Computed values

According to r2SCAN meta-GGA, La2Th2UO10 (R-3m, no. 166) (element: O, face: (0 0 1)) has an energy of a vacancy of O in a face of 3.33 eV.
At the r2SCAN+U level, copper metavanadate (P-1, no. 2) (element: O) shows an energy of a vacancy of O in a face of 2.35 eV.
At the r2SCAN+U level, TiV2MoO10 (P21, no. 4) shows an energy of a vacancy of O in a face of 2.00 eV.
At the r2SCAN+U level, LiMnSb3O10 (P42nm) (element: O) shows an energy of a vacancy of O in a face of 0.11 eV.
At the r2SCAN meta-GGA level, Ce11BiO24 (P2/m, no. 10) (element: O, face: (0 0 1)) shows an energy of a vacancy of O in a face of 0.57 eV.
At the r2SCAN meta-GGA level, BaPa2O6 (Pnma, no. 62) (element: O) shows an energy of a vacancy of O in a face of 5.71 eV.
At the r2SCAN meta-GGA level, Ce3CmO8 (Pm-3m, no. 221) (element: O) shows an energy of a vacancy of O in a face of 0.76 eV.
At the r2SCAN+U level, KMo2(PO4)3 (Pbcn, no. 60) shows an energy of a vacancy of O in a face of 3.42 eV.